Computed values

We ran PBEsol on As substituting for P in Y4PSe2S (space group P2/m) (1 in 4) and found that its DOS near E_F (about ±0.4 eV) is 0.376 states/eV per atom.